Simulation summary

Formula	Space group	Theory	Result
PdIn2	I4/mcm	HSE12	mean density of states in a window of roughly ±0.4 eV centred on E_F 0.322 states/eV per atom
La2Au4Zn2AlGa	C222	r²SCAN+SOC	mean density of states in a window of roughly ±0.4 eV centred on E_F 0.567 states/eV per atom; E_mix (ref. LaAu2ZnAl and LaAu2ZnGa, both I-4m2) -1.848 meV/atom